InPO4·2H2O in P21/c by r2SCAN → average In Bader charge 2.13 e, average H Bader charge 0.65 e, average P Bader charge 3.88 e, average O Bader charge -1.43 e
Sn4CoLa2 in Amm2 by r2SCAN → average La Bader charge 1.44 e, average Co Bader charge -0.45 e, average Sn Bader charge -0.61 e
ScCo2RhC in P4/mmm by r2SCAN → average Sc Bader charge 1.60 e, average Co Bader charge 0.05 e, average Rh Bader charge -0.58 e, average C Bader charge -1.13 e
KZn4As3 in R-3m by r2SCAN → average K Bader charge 0.78 e, average Zn Bader charge 0.57 e, average As Bader charge -1.02 e
MgCr2O9P2 in Pnma by r2SCAN+U → average Mg Bader charge 1.80 e, average Cr Bader charge 1.94 e, average P Bader charge 3.89 e, average O Bader charge -1.49 e
Ra2OIF in C2/m by r2SCAN+rVV10 → average Ra Bader charge 1.58 e, average O Bader charge -1.49 e, average I Bader charge -0.80 e, average F Bader charge -0.88 e
Bi2Ba in C2/m by r2SCAN+rVV10 → average Ba Bader charge 1.26 e, average Bi Bader charge -0.63 e
K2PdPtO4 in Amm2 by r2SCAN → average K Bader charge 0.86 e, average Pd Bader charge 0.94 e, average Pt Bader charge 1.16 e, average O Bader charge -0.96 e
BaAuSn in Imm2 by r2SCAN → average Ba Bader charge 1.27 e, average Au Bader charge -1.00 e, average Sn Bader charge -0.28 e
Ca2Pb3As3O12Cl in P63/m by r2SCAN → average Ca Bader charge 1.67 e, average Pb Bader charge 1.48 e, average As Bader charge 2.78 e, average O Bader charge -1.28 e, average Cl Bader charge -0.74 e
RuYGe2 in P21/m by r2SCAN → average Y Bader charge 1.72 e, average Ru Bader charge -0.85 e, average Ge Bader charge -0.43 e
Zn6La in Pnma by r2SCAN → average La Bader charge 1.36 e, average Zn Bader charge -0.23 e
Rh2PdCdO6 in Cmmm by r2SCAN → average Cd Bader charge 1.33 e, average Pd Bader charge 1.03 e, average Rh Bader charge 1.62 e, average O Bader charge -0.93 e
Sc3TaRh4 in P4/mmm by r2SCAN → average Sc Bader charge 1.57 e, average Ta Bader charge 1.31 e, average Rh Bader charge -1.50 e
Rh6V5Si in Immm by r2SCAN → average V Bader charge 1.06 e, average Rh Bader charge -1.00 e, average Si Bader charge 0.69 e
SnNiZnF6 in P312 by r2SCAN+U → average Zn Bader charge 1.51 e, average Ni Bader charge 1.49 e, average Sn Bader charge 1.72 e, average F Bader charge -0.78 e
CuPd4Ta in C2/m by r2SCAN → average Ta Bader charge 1.62 e, average Pd Bader charge -0.43 e, average Cu Bader charge 0.12 e
W2Rh3Pt3 in Pm by r2SCAN → average W Bader charge 1.27 e, average Rh Bader charge -0.23 e, average Pt Bader charge -0.62 e
RhRu2Y3 in Cmmm by r2SCAN → average Y Bader charge 1.54 e, average Ru Bader charge -1.54 e, average Rh Bader charge -1.52 e
CrCuNa2F7 in Pnma by r2SCAN+U → average Na Bader charge 0.92 e, average Cu Bader charge 1.47 e, average Cr Bader charge 2.06 e, average F Bader charge -0.77 e
CaSe2 in C2/c by r2SCAN+rVV10 → average Ca Bader charge 1.51 e, average Se Bader charge -0.75 e
Ti4PtBi2 in I4/mcm by r2SCAN → average Ti Bader charge 1.18 e, average Pt Bader charge -2.12 e, average Bi Bader charge -1.30 e
PtNi8Sc3 in R3m by r2SCAN → average Sc Bader charge 1.57 e, average Ni Bader charge -0.46 e, average Pt Bader charge -1.01 e
Nb4InC2N in P-6m2 by r2SCAN → average Nb Bader charge 1.50 e, average In Bader charge -0.52 e, average C Bader charge -1.91 e, average N Bader charge -1.66 e